Formula	System	Method	Remark	ε(+2/+1) − E$_{VBM}$, a-HfO$_{2}$ [eV]
an O vacancy with 2 Al in place of 2 Hf beside it near the interface of amorphous HfO2 on amorphous SiO2	1.2 Å into the amorphous HfO2 from interface 1	TASK	one site in one model; a metastable level in HSE06; the glass itself may hold the carrier; a nearby site is lower; a lower state of another sort isn't counted; involves a charge at which the stack's own anions bond to each other; the same calculation in HSE06 missed its lab check	0.57
V_O near the a-HfO$_{2}$/a-Al$_{2}$O$_{3}$ interface	layer: amorphous HfO$_{2}$, distance from interface 1: 1.9 Å, bonded atoms: 3 Hf	TASK	one site in one model; a metastable level in HSE06; the glass itself may hold the carrier; the defect moves or rebonds away from this site; a lower structure may be missing; the same calculation in HSE06 missed its lab check	5.27